Computed values

* iron cobalt silicide FeCoSi$_{2}$ (P2$_{1}$/m): r²SCAN+DMFT at 600 K with a fixed double counting, paramagnetic, from the conductivity under 0.5 eV ħω_p (DMFT, σ(ω) integrated from 0 to 0.5 eV) 2.44 eV
* magnesium titanium nitride Mg$_{3}$Ti$_{4}$N$_{7}$ (R3), double counting: following, bands: r2scan, kelvin: 600, wavelength: 5000: r²SCAN+DMFT at 600 K with no U on the anions, paramagnetic, from the conductivity under 0.5 eV ħω_p (DMFT, σ(ω) integrated from 0 to 0.5 eV) 2.94 eV
* manganese iron boride Mn$_{2}$FeB$_{4}$ (Immm), double counting: fixed, bands: r2scan, kelvin: 600, wavelength: 5000: r²SCAN+DMFT at 600 K with a fixed double counting, paramagnetic, from the conductivity under 0.5 eV ħω_p (DMFT, σ(ω) integrated from 0 to 0.5 eV) 4.16 eV
* lithium calcium nickel nitride LiCa$_{2}$NiN$_{2}$ (Pmmm), double counting: following, bands: r2scan, kelvin: 600, wavelength: 5000: r²SCAN+DMFT at 600 K with no U on the anions, paramagnetic, from the conductivity under 0.5 eV ħω_p (DMFT, σ(ω) integrated from 0 to 0.5 eV) 2.55 eV
* samarium tantalum nitride Sm$_{4}$TaN$_{5}$ (C2/m), double counting: following, kelvin: 600, wavelength: 555: r²SCAN+DMFT at 600 K with no U on the anions, paramagnetic, from the conductivity under 0.5 eV ħω_p (DMFT, σ(ω) integrated from 0 to 0.5 eV) 4.61 eV
* Fe9Al3S16 (P-4m2), double counting: fixed, bands: r2scan, kelvin: 600, wavelength: 5000: r²SCAN+DMFT at 600 K with no U on the anions and a fixed double counting, paramagnetic, from the conductivity under 0.5 eV ħω_p (DMFT, σ(ω) integrated from 0 to 0.5 eV) 2.06 eV
* ScTi2N3 (Immm), double counting: following, bands: r2scan, kelvin: 600, wavelength: 633: r²SCAN+DMFT at 600 K with no U on the anions, paramagnetic, from the conductivity under 0.5 eV ħω_p (DMFT, σ(ω) integrated from 0 to 0.5 eV) 5.95 eV
* Mn2NH (R-3m), double counting: fixed, bands: r2scan, kelvin: 600, wavelength: 5000: r²SCAN+DMFT at 600 K with no U on the anions and a fixed double counting, paramagnetic, from the conductivity under 0.5 eV ħω_p (DMFT, σ(ω) integrated from 0 to 0.5 eV) 3.72 eV
* O3-NaTiO$_{2}$ (R-3m), double counting: following, bands: r2scan, kelvin: 600, wavelength: 633: r²SCAN+DMFT at 600 K with no U on the anions, paramagnetic, from the conductivity under 0.5 eV ħω_p (DMFT, σ(ω) integrated from 0 to 0.5 eV) 2.84 eV
* sodium iron nickel arsenide Na$_{4}$Fe$_{3}$NiAs$_{4}$ (P-42m), double counting: fixed, bands: r2scan, kelvin: 600, wavelength: 5000: r²SCAN+DMFT at 600 K with no U on the anions and a fixed double counting, paramagnetic, from the conductivity under 0.5 eV (remark: as a metal, which may be false) ħω_p (DMFT, σ(ω) integrated from 0 to 0.5 eV) 2.57 eV
* magnesium vanadium nitride MgV$_{2}$N$_{3}$ (P6$_{3}$/mmc), double counting: following, bands: r2scan, kelvin: 600, wavelength: 5000: r²SCAN+DMFT at 600 K with no U on the anions, paramagnetic, from the conductivity under 0.5 eV ħω_p (DMFT, σ(ω) integrated from 0 to 0.5 eV) 3.14 eV
* calcium titanium nitride Ca$_{2}$Ti$_{3}$N$_{5}$ (R-3m), double counting: following, bands: r2scan, kelvin: 600, wavelength: 5000: r²SCAN+DMFT at 600 K with no U on the anions, paramagnetic, from the conductivity under 0.5 eV ħω_p (DMFT, σ(ω) integrated from 0 to 0.5 eV) 2.73 eV
* cesium cobalt arsenide CsCo$_{2}$As$_{2}$ (P-3m1): r²SCAN+DMFT at 600 K with no U on the anions and a fixed double counting, paramagnetic, from the conductivity under 0.5 eV ħω_p (DMFT, σ(ω) integrated from 0 to 0.5 eV) 3.17 eV
* CrMoO3 (R-3), double counting: following, bands: r2scan, kelvin: 600, wavelength: 633: r²SCAN+DMFT at 600 K with no U on the anions, paramagnetic, from the conductivity under 0.5 eV (remark: as a metal, which may be false) ħω_p (DMFT, σ(ω) integrated from 0 to 0.5 eV) 1.55 eV
* Sc4TiN5 (I4/m), double counting: following, bands: r2scan, kelvin: 600, wavelength: 633: r²SCAN+DMFT at 600 K with no U on the anions, paramagnetic, from the conductivity under 0.5 eV ħω_p (DMFT, σ(ω) integrated from 0 to 0.5 eV) 4.13 eV
* sodium iron rhodium arsenide Na$_{3}$Fe$_{2}$RhAs$_{3}$ (Pmmn), double counting: fixed, bands: r2scan, kelvin: 600, wavelength: 5000: r²SCAN+DMFT at 600 K with no U on the anions and a fixed double counting, paramagnetic, from the conductivity under 0.5 eV ħω_p (DMFT, σ(ω) integrated from 0 to 0.5 eV) 2.44 eV
* niobium dioxide (I4$_{1}$/amd), double counting: following, kelvin: 600, wavelength: 633: r²SCAN+DMFT at 600 K with no U on the anions, paramagnetic, from the conductivity under 0.5 eV ħω_p (DMFT, σ(ω) integrated from 0 to 0.5 eV) 4.74 eV
* Fe2Al2SiTe2 (R-3m): r²SCAN+DMFT at 600 K with no U on the anions and a fixed double counting, paramagnetic, from the conductivity under 0.5 eV ħω_p (DMFT, σ(ω) integrated from 0 to 0.5 eV) 2.69 eV
* barium lanthanum titanium oxide Ba$_{3}$LaTi$_{4}$O$_{12}$ (Im-3m), double counting: following, bands: r2scan, kelvin: 600, wavelength: 5000: r²SCAN+DMFT at 600 K with no U on the anions, paramagnetic, from the conductivity under 0.5 eV ħω_p (DMFT, σ(ω) integrated from 0 to 0.5 eV) 2.20 eV
* manganese iron arsenide Mn$_{3}$FeAs$_{4}$ (P-3m1), double counting: fixed, bands: r2scan, kelvin: 600, wavelength: 5000: r²SCAN+DMFT at 600 K with no U on the anions and a fixed double counting, paramagnetic, from the conductivity under 0.5 eV ħω_p (DMFT, σ(ω) integrated from 0 to 0.5 eV) 3.69 eV
* Mn2CoSn (Imm2): r²SCAN+DMFT at 600 K with a fixed double counting, paramagnetic, from the conductivity under 0.5 eV ħω_p (DMFT, σ(ω) integrated from 0 to 0.5 eV) 3.45 eV
* manganese iron boride MnFeB$_{3}$ (Cmcm): r²SCAN+DMFT at 600 K with a fixed double counting, paramagnetic, from the conductivity under 0.5 eV ħω_p (DMFT, σ(ω) integrated from 0 to 0.5 eV) 3.84 eV
* calcium lanthanum titanium nitride Ca$_{3}$LaTi$_{4}$N$_{8}$ (Cmm2), double counting: following, bands: r2scan, kelvin: 600, wavelength: 5000: r²SCAN+DMFT at 600 K with no U on the anions, paramagnetic, from the conductivity under 0.5 eV ħω_p (DMFT, σ(ω) integrated from 0 to 0.5 eV) 2.19 eV
* Ta-Mn compound TaMn (Pm-3m), double counting: fixed, bands: r2scan, kelvin: 600, wavelength: 5000: r²SCAN+DMFT at 600 K with a fixed double counting, paramagnetic, from the conductivity under 0.5 eV ħω_p (DMFT, σ(ω) integrated from 0 to 0.5 eV) 4.50 eV
* praseodymium iron aluminum nitride Pr$_{2}$FeAlN$_{4}$ (P2$_{1}$/m), double counting: following, bands: pbesol, kelvin: 600, wavelength: 633: PBEsol+DMFT at 600 K with no U on the anions, paramagnetic, from the conductivity under 0.5 eV (remark: as a metal, which may be false) ħω_p (DMFT, σ(ω) integrated from 0 to 0.5 eV) 0.79 eV
* tantalum cobalt aluminum germanide Ta$_{4}$Co$_{4}$AlGe$_{3}$ (P-43m), double counting: fixed, bands: r2scan, kelvin: 600, wavelength: 5000: r²SCAN+DMFT at 600 K with a fixed double counting, paramagnetic, from the conductivity under 0.5 eV ħω_p (DMFT, σ(ω) integrated from 0 to 0.5 eV) 2.56 eV
* rutile tantalum dioxide (P4$_{2}$/mnm), double counting: following, kelvin: 600, wavelength: 633: r²SCAN+DMFT at 600 K with no U on the anions, paramagnetic, from the conductivity under 0.5 eV ħω_p (DMFT, σ(ω) integrated from 0 to 0.5 eV) 4.62 eV
* Li$_{2}$Mn$_{2}$GeAs (P4mm), j: 0.82, double counting: fixed, bands: r2scan, kelvin: 600, wavelength: 5000: r²SCAN+DMFT at 600 K with J = 0.82 eV, no U on the anions and a fixed double counting, paramagnetic, from the conductivity under 0.5 eV ħω_p (DMFT, σ(ω) integrated from 0 to 0.5 eV) 2.54 eV
* iron aluminum sulfide Fe$_{5}$AlS$_{8}$ (F-43m), double counting: fixed, bands: r2scan, kelvin: 600, wavelength: 5000: r²SCAN+DMFT at 600 K with no U on the anions and a fixed double counting, paramagnetic, from the conductivity under 0.5 eV ħω_p (DMFT, σ(ω) integrated from 0 to 0.5 eV) 1.94 eV
* magnesium titanium tantalum nitride Mg$_{4}$Ti$_{3}$TaN$_{8}$ (R-3m), double counting: following, bands: r2scan, kelvin: 600, wavelength: 5000: r²SCAN+DMFT at 600 K with no U on the anions, paramagnetic, from the conductivity under 0.5 eV ħω_p (DMFT, σ(ω) integrated from 0 to 0.5 eV) 2.87 eV
* manganese iron silicide Mn$_{5}$Fe$_{3}$Si$_{16}$ (P4/mmm), double counting: fixed, bands: r2scan, kelvin: 600, wavelength: 5000: r²SCAN+DMFT at 600 K with a fixed double counting, paramagnetic, from the conductivity under 0.5 eV ħω_p (DMFT, σ(ω) integrated from 0 to 0.5 eV) 3.00 eV
* Mg$_{4}$Ni$_{6}$Ge$_{2}$O$_{12}$(AsO$_{4}$) (Cm): r²SCAN+DMFT at 600 K with no U on the anions, paramagnetic, from the conductivity under 0.5 eV (remark: as a metal, which may be false) ħω_p (DMFT, σ(ω) integrated from 0 to 0.5 eV) 1.06 eV